DFT results

a-InGaZnO₄ model prepared by cooling at 270 K/ps, O atom (bonded to 2 In, 1 Ga and 1 Zn; to 1 In, 1 Ga and 1 Zn without the defect; 2.89 Å from the defect) at an O vacancy holding one H (charge +1; as H on metal; the missing O was bonded to 2 In and 2 Ga; nearest metals Ga at 1.9 Å, In at 2.2 Å, Ga at 2.6 Å, In at 2.8 Å and In at 3.5 Å) by HSE06 on r²SCAN geometries (remark: such values missed their lab check; a learned potential made the glass) => ¹⁷O C_Q -3.78 MHz
amorphous mixed oxide of indium, gallium and zinc in the atomic proportions 1:3:2, O atom (bonded to 1 In, 1 Ga and 1 Zn; 2.86 Å from the defect) at interstitial H (charge +1; as a hydroxyl; nearest metals Zn at 2.4 Å, Zn at 2.5 Å, In at 2.6 Å, Ga at 2.6 Å and In at 2.7 Å) by r²SCAN (remark: such values missed their lab check; a learned potential made the glass) => ¹⁷O C_Q 5.32 MHz, quadrupolar asymmetry 0.21
amorphous In-Ga-Zn oxide (In:Ga:Zn = 5:1:3), O atom (bonded to 3 In and 1 Zn; 3.26 Å from the defect) at an O vacancy (charge 0; the missing O was bonded to 2 In and 2 Zn; nearest metals In at 1.4 Å, Zn at 1.8 Å, Zn at 2.6 Å, In at 2.6 Å and Zn at 3.1 Å) by r²SCAN (remark: such values missed their lab check; a learned potential made the glass; the sign means little, as η is near 1) => ¹⁷O C_Q 1.96 MHz, quadrupolar asymmetry 0.94
amorphous mixed oxide of indium, gallium and zinc in the atomic proportions 1:2:1, O atom (bonded to 3 Ga; 3.98 Å from the defect) at an O vacancy holding two H (charge +2; as one H on metal and a hydroxyl; the missing O was bonded to 1 Ga and 3 Zn; nearest metals Zn at 1.8 Å, Zn at 1.9 Å, Zn at 2.1 Å, Ga at 2.4 Å and In at 3.4 Å) by HSE06 on r²SCAN geometries (remark: such values missed their lab check; a learned potential made the glass) => ¹⁷O C_Q 5.99 MHz